DFT results

CrTi3Te6 (space group C2/m, #12), (31-1) surface plane by r²SCAN => work function 5.01 eV
Y3Pt4Ge6 (space group P21/m, #11), (001) surface plane by r²SCAN => work function 3.69 eV
Ti2NbSn (space group Fm-3m, #225), (110) surface plane by r²SCAN => work function 4.20 eV
Er3Cu4Ge4 (space group Immm, #71), (121) surface plane by r²SCAN => work function 4.06 eV
K2Cr3Te6 (space group C2/m), (001) surface by r2SCAN+rVV10 => work function 1.61 eV
Fe8Co2Ga (space group C2/m, #12), (40-3) surface plane by r²SCAN => work function 4.82 eV
Sc4O5 (space group I4/m, #87), (001) surface plane by r²SCAN => work function 1.73 eV
ZnAl2 (space group P-3m1, #164), (01-11) surface plane by r²SCAN => work function 4.05 eV